At the DFT-r2SCAN level, Pd₉Cu₂Sb in P4/mmm shows an average Bader volume of Pd of 15.4 Å3, an average Bader volume of Cu of 11.4 Å3 and an average Bader volume of Sb of 16.4 Å3. At the r²SCAN+rVV10 level, Co₂SeS₃ in P3̄m1 shows an average Bader volume of Co of 9.2 Å3, an average Bader volume of Se of 20.0 Å3 and an average Bader volume of S of 18.4 Å3. At the DFT-r2SCAN level, Sr₃In₆Sn₅ in Pmmn shows an average Bader volume of Sr of 22.4 Å3, an average Bader volume of In of 29.8 Å3 and an average Bader volume of Sn of 35.3 Å3. At the DFT-r2SCAN level, CaBi₂Al₂O₇ in R32 shows an average Bader volume of Ca of 13.0 Å3, an average Bader volume of Al of 3.5 Å3, an average Bader volume of Bi of 23.1 Å3 and an average Bader volume of O of 17.3 Å3. According to DFT-r2SCAN, Y₂TaB₆ in P6/mmm has an average Bader volume of Y of 12.4 Å3, an average Bader volume of Ta of 13.7 Å3 and an average Bader volume of B of 9.9 Å3. At the r²SCAN+rVV10 level, C₆H₁₀AuCl in P4₁ shows an average Bader volume of Au of 25.9 Å3, an average Bader volume of C of 10.3 Å3, an average Bader volume of H of 6.6 Å3 and an average Bader volume of Cl of 31.7 Å3. At the DFT-r2SCAN level, Ti₈FeZn₃ in P4/mmm shows an average Bader volume of Ti of 13.5 Å3, an average Bader volume of Fe of 18.0 Å3 and an average Bader volume of Zn of 19.3 Å3. According to DFT-r2SCAN, KCuMnSe2S in Cmcm has an average Bader volume of K of 20.4 Å3, an average Bader volume of Cu of 12.7 Å3, an average Bader volume of Mn of 10.8 Å3, an average Bader volume of Se of 31.0 Å3 and an average Bader volume of S of 24.1 Å3. According to r²SCAN+rVV10, C₁₇H₁₁NO₄ in P1̄ has an average Bader volume of C of 9.2 Å3, an average Bader volume of H of 6.1 Å3, an average Bader volume of O of 17.4 Å3 and an average Bader volume of N of 10.8 Å3. According to DFT-r2SCAN, ZrCuAu₂Zn₂ in P3̄m1 has an average Bader volume of Zr of 14.0 Å3, an average Bader volume of Cu of 13.6 Å3, an average Bader volume of Au of 22.8 Å3 and an average Bader volume of Zn of 12.6 Å3. According to DFT-r2SCAN, YCuSnSe₃ in P2₁/m has an average Bader volume of Y of 15.1 Å3, an average Bader volume of Cu of 13.5 Å3, an average Bader volume of Sn of 23.6 Å3 and an average Bader volume of Se of 31.8 Å3. According to r²SCAN+rVV10, C₁₄H₁₆Cl₂N₂O₆ in P1̄ has an average Bader volume of C of 7.7 Å3, an average Bader volume of H of 5.0 Å3, an average Bader volume of O of 16.1 Å3, an average Bader volume of N of 13.0 Å3 and an average Bader volume of Cl of 29.3 Å3. According to DFT-r2SCAN, potassium auride in Pm3̄m has an average Bader volume of K of 20.4 Å3 and an average Bader volume of Au of 40.0 Å3. At the DFT-r2SCAN level, CuNbO3F in P-1 shows an average Bader volume of Cu of 10.4 Å3, an average Bader volume of Nb of 9.5 Å3, an average Bader volume of O of 14.0 Å3 and an average Bader volume of F of 13.2 Å3. At the r²SCAN+U+rVV10 level, NaTl2VBr6 in R-3 shows an average Bader volume of Na of 9.1 Å3, an average Bader volume of Tl of 32.4 Å3, an average Bader volume of V of 10.2 Å3 and an average Bader volume of Br of 35.3 Å3. At the r²SCAN+U level, Tl₂UBr₂Cl₄ in C2/m shows an average Bader volume of Tl of 34.0 Å3, an average Bader volume of U of 19.1 Å3, an average Bader volume of Br of 38.9 Å3 and an average Bader volume of Cl of 33.2 Å3. According to DFT-r2SCAN, CoTi₃Se₆ in R3̄ has an average Bader volume of Co of 11.6 Å3, an average Bader volume of Ti of 9.7 Å3 and an average Bader volume of Se of 26.4 Å3. According to DFT-r2SCAN, Au₁₁In₉ in C2/m has an average Bader volume of Au of 22.5 Å3 and an average Bader volume of In of 19.1 Å3. At the r²SCAN+U+rVV10 level, CuOs2F12 in P-1 shows an average Bader volume of Cu of 8.7 Å3, an average Bader volume of Os of 10.4 Å3 and an average Bader volume of F of 13.3 Å3. According to DFT-r2SCAN, La3PbC in Pm-3m has an average Bader volume of La of 25.4 Å3, an average Bader volume of Pb of 49.5 Å3 and an average Bader volume of C of 18.3 Å3. According to DFT-r2SCAN, InAl₅ in C2/m has an average Bader volume of In of 22.6 Å3 and an average Bader volume of Al of 16.7 Å3. At the r²SCAN+rVV10 level, tellurium(IV) oxide in C2/c shows an average Bader volume of Te of 17.9 Å3 and an average Bader volume of O of 14.0 Å3. According to r²SCAN+rVV10, TaV₂Se₂S₄ in P3m1 has an average Bader volume of Ta of 13.2 Å3, an average Bader volume of V of 9.2 Å3, an average Bader volume of Se of 25.6 Å3 and an average Bader volume of S of 23.9 Å3. At the r²SCAN+rVV10 level, CaLa₂ZnN in P4/mmm shows an average Bader volume of Ca of 15.1 Å3, an average Bader volume of La of 26.2 Å3, an average Bader volume of Zn of 40.2 Å3 and an average Bader volume of N of 16.1 Å3.